Calculated properties

Formula	Symmetry	Functional	Remark	Net magnetic moment [μB per atom]
trigonal Hg2CoPt3Se6	P-3m1	r2SCAN	the magnetic order is undecided	0.01
ZrNi2Be3	P6/mmm	r2SCAN	-	0.06
Cs6PtI2	Fm-3m	PBE	-	0.00
LuO(OH)	Pmn21	r²SCAN+D4	-	0.00
tetragonal TlSrF4	P4/mmm	PBE	-	0.00
orthorhombic AlOF (aluminum fluoride oxide)	Cmcm	HSE06+D3	-	0.00
tetragonal Mn4FeIr	P4/mmm	r2SCAN	-	0.22
BaGe2	P-3m1	r2SCAN	-	0.00